First-principles data

Calculations on Al[N(CH3)2]3 adsorbed on NiAl(100) terminated by a layer of Al atoms with optB88-vdW//rev-vdW-DF2 (remark: the same calculation in rev-vdW-DF2 missed its lab check on binding energies) yield a harmonic-oscillator adsorption free energy at 10 Pa, 200 °C of -2.01 eV, a harmonic-oscillator adsorption free energy at 10 Pa, 300 °C of -1.70 eV and a harmonic-oscillator adsorption free energy at 10 Pa, 400 °C of -1.40 eV. With r2SCAN+rVV10//rev-vdW-DF2, we obtain for CH2CHCCH adsorbed on Rh(100) (remark: the same calculation in rev-vdW-DF2 missed its lab check on binding energies) a harmonic-oscillator adsorption free energy at 10 Pa, 200 °C of -3.21 eV, a harmonic-oscillator adsorption free energy at 10 Pa, 300 °C of -2.91 eV and a harmonic-oscillator adsorption free energy at 10 Pa, 400 °C of -2.61 eV.